First-principles data

BaSrAuP (space group F-43m) / LDA / compression modulus: 52 GPa
NaSc2BiO6 (space group R3) / PBEsol / compression modulus: 121 GPa
Ta2SiP (space group P4mm) / PET-OMat-S (machine-learned potential) / compression modulus: 164 GPa
Bi3AsTe6 (space group R3m) / MACE-MPA-0+D3(BJ) (machine-learned potential) / compression modulus: 42 GPa
ordered Cd0.4Zn0.6Te (space group I-4m2) / bond-order (force field) / compression modulus: 46 GPa
Mg2HfS3O (space group Cm) / MACE-MPA-0 (machine-learned potential) / compression modulus: 32 GPa
MgPd5Se (space group P4/mmm) / PET-OMat-S (machine-learned potential) / compression modulus: 123 GPa
ZrNiGe half-Heusler / PBEsol / compression modulus: 152 GPa
Mo3P (space group Pm-3n) / PBEsol / compression modulus: 271 GPa
VZn3 (space group Pm-3m) / PBEsol / compression modulus: 138 GPa
SrCdSbH (space group P3m1) / MACE-MPA-0 (machine-learned potential) / compression modulus: 38 GPa
KGeAs (space group P63mc) / PBEsol / compression modulus: 35 GPa
L21 HfRu2Sn / r2SCAN / compression modulus: 220 GPa
Ag3TaSe2Te2 (space group Cmm2) / PET-OMAD-S (machine-learned potential) / compression modulus: 23 GPa
InB3N4 (space group Pm) / PBEsol / compression modulus: 216 GPa
CaCdCu4O6 (space group Pmm2) / HSE06 / compression modulus: 81 GPa
Sr2NiP (space group Amm2) / SevenNet-0 (machine-learned potential) / compression modulus: 36 GPa
In4PAs3 (space group P-4m2) / r2SCAN / compression modulus: 60 GPa
La2Cu (space group I4/mcm) / PET-OMat-S (machine-learned potential) / compression modulus: 38 GPa
ordered Mg1.5Cd0.5Cu (space group P4/mmm) / PBEsol / compression modulus: 65 GPa
TiNb2Al9 (space group Fmmm) / PET-MAD-S 1.6 (machine-learned potential) / compression modulus: 114 GPa
ScBiS2 (space group C2/c) / MACE-MPA-0 (machine-learned potential) / compression modulus: 57 GPa
SrCaCl4 (space group P4/mmm), 1 + 1 superlattice / r2SCAN / compression modulus: 41 GPa
Mo2IrNi (space group Pmm2) / PET-OMat-S (machine-learned potential) / compression modulus: 256 GPa